DFT (LDA) run on PbCdSnS₃ (P3m1, trigonal) finished: harmonic mean of the directional hole effective masses = 0.430 mₑ
hybrid DFT (HSE06) run on BaScO₆I (P312, trigonal) finished: calculated E_g^dir = 4.183 eV
MS-B86bl run on Pb₅Bi₂O₂ (P4/mmm, tetragonal) finished: average volume per atom = 27.0 A^3/atom
DFT (r2SCAN) run on Ta₃TiO₈ (I-42m, tetragonal) finished: density of electronic states g(E) within roughly 0.4 eV on either side of the Fermi level = 0.360 states/eV per atom, spin polarization near the Fermi level = 95.49 %, maximum spin magnetic moment on a single atom = 1.136 μB
vdW-DF run on TiAl3-type Pd₃In, [100], [001] shear strain component = +3.6% finished: density of electronic states g(E) within roughly 0.2 eV on either side of the Fermi level = 0.385 states/eV per atom, mean Fermi speed = 6.650 10⁵ m/s, E(ε) − E(0) = 4.256 meV atom⁻¹, shearing stress (τ) = 2.084 GPa
DFT (r2SCAN) run on YTiNO2 (I212121) finished: harmonic mean of the directional hole effective masses = 0.910 mₑ
PBEsol+DMFT run on FeMnPt₃Ni (P4mm, tetragonal), at 6 GPa (remark: not the ground state) finished: long-time d-shell moment in the paramagnet (maximum over sites) = 3.483 μB, maximum short-time (τ = 0) d-shell moment = 3.668 μB
hybrid DFT (HSE06) run on TiMoGe2Si2 (F222) finished: average volume per atom = 14.4 A^3/atom
DFT (r2SCAN) run on alpha-Pt₂Si finished: density of electronic states g(E) within roughly 0.2 eV on either side of the Fermi level = 0.236 states/eV per atom, mean Fermi speed = 11.15 10⁵ m/s
DFT (PBEsol) run on TiMo8 (I4/mmm) finished: compression modulus = 259 GPa
DFT (PBEsol) run on TiNb₂CoCu₆ (P4mm, tetragonal) finished: density of electronic states g(E) within roughly 0.2 eV on either side of the Fermi level = 0.783 states/eV per atom
DFT (r2SCAN) run on VHfS₂Se₂ (P-3m1, trigonal) finished: density of electronic states g(E) within roughly 0.2 eV on either side of the Fermi level = 0.269 states/eV per atom, spin polarization near the Fermi level = 83.27 %, maximum spin magnetic moment on a single atom = 1.372 μB
MEAM (force field) run on Cr₃Mn₄ (I4/mmm, tetragonal) (remark: without LO-TO splitting) finished: highest-frequency Γ mode without LO–TO splitting = 241 1/cm
DFT (r2SCAN) run on Hf₃Ti₃CoSb₂ (P-62m, hexagonal) finished: compression modulus = 130 GPa
DFT (r2SCAN) run on Ca₂Au₄GaGe₃ (P-4m2, tetragonal) finished: cell parameter a = 4.321 angstrom, c = 10.90 angstrom, density ρ = 9.425 g/cm³, average nearest-neighbour interatomic distance = 2.698 angstrom, minimum first-shell coordination distance d_min of Ca = 3.270 angstrom, longest Ca–X distance (X = first-shell neighbor) = 3.547 angstrom
DFT (r2SCAN) run on Mg₅HgS₄Se₂ (P3m1, trigonal), -4.5% biaxial (11-20) strain at constant perpendicular cell length finished: calculated bandgap energy = 1.79 eV
PET-OMat-S (machine-learned potential) run on TaHgCu (P4/nmm, tetragonal) (remark: without LO-TO splitting) finished: highest-frequency Γ mode without LO–TO splitting = 180 1/cm
mBEEF run on PtNi5Si6 (Pmm2) finished: formation enthalpy = -0.42 eV atom⁻¹
rigid-ion Morse (force field) run on MgSiO₃ post-perovskite (Cmcm, orthorhombic), uniaxial strain ε = -1.2% along [100] finished: E(ε) − E(0) = 1.693 meV atom⁻¹, stress along the uniaxial loading direction (positive for tension) = -5.307 GPa
DFT (r2SCAN) run on CrS (P6₃/mmc, hexagonal) (remark: not the ground state) finished: density of electronic states g(E) within roughly 0.2 eV on either side of the Fermi level = 0.421 states/eV per atom, mean Fermi speed = 2.821 10⁵ m/s, spin polarization near the Fermi level = 76.23 %, maximum spin magnetic moment on a single atom = 3.519 μB; vs experimental value: CrS (C2/c): ordered moment = 3.4 μB (for Cr, 77 K)
DFT (PBEsol) run on Ba₂CaRuO₆ (I4/m, tetragonal) (remark: not the ground state) finished: average volume per atom = 14.2 A^3/atom
hybrid DFT (HSE06) run on Fr2TiH6 (P-3m1), on the lattice of Fr2HfH6 finished: compression modulus = 8 GPa
DFT (PBEsol) run on ZnMg2S2Se (C2) finished: total (electronic + ionic) dielectric constant = 16.2
hybrid DFT (HSE06) run on Hf₃RhCo₂Al₃ (P-62m, hexagonal) (remark: doubtful: it relaxed to a cell whose proportions differ from the given one's by over 8%) finished: calculated bandgap energy = 0.00 eV
DFT (r2SCAN) run on Na2CuSbS4 (Pmm2) finished: density of electronic states g(E) within roughly 0.4 eV on either side of the Fermi level = 0.396 states/eV per atom, spin polarization near the Fermi level = -44.70 %, maximum spin magnetic moment on a single atom = 0.353 μB, E − E(I-42m ordering) = 127.3 meV atom⁻¹
PBEsol+DMFT run on VReS₄ (Cm, monoclinic), at 4 GPa finished: long-time d-shell moment in the paramagnet (maximum over sites) = 0.097 μB, maximum short-time (τ = 0) d-shell moment = 1.749 μB, quasiparticle mass enhancement = 1.059
MS2 run on CaGeBr₆ (Fm-3m, cubic) finished: average electron effective mass = 0.29 mₑ
DFT (PBEsol) run on MnFeCoNi (I-4m2, tetragonal) finished: density of electronic states g(E) within roughly 0.2 eV on either side of the Fermi level = 1.172 states/eV per atom, mean Fermi speed = 2.510 10⁵ m/s, spin polarization near the Fermi level = 37.39 %, shear modulus (VRH average) = 132.9 GPa, Young's modulus (Voigt–Reuss–Hill average) = 336.7 GPa, C11 = 329.1 GPa; vs experimental value: MnFeCoNi (Fm-3m): shear modulus = 77 GPa (polycrystal)
EAM (force field) run on CoAg₆ (R-3m, rhombohedral) finished: min. optical phonon freq. at Γ (imag. as negative) = 32.49 1/cm
PBEsol+DMFT run on FePd₆Pt (P4/mmm, tetragonal) finished: long-time d-shell moment in the paramagnet (maximum over sites) = 3.051 μB, maximum short-time (τ = 0) d-shell moment = 3.159 μB
LAK run on SrLaPSe (R3m, rhombohedral) finished: harmonic mean of the directional hole effective masses = 0.805 mₑ
DFT (PBEsol) run on V₇Cu (Im-3m, cubic) finished: min. optical phonon freq. at Γ (imag. as negative) = 130.6 1/cm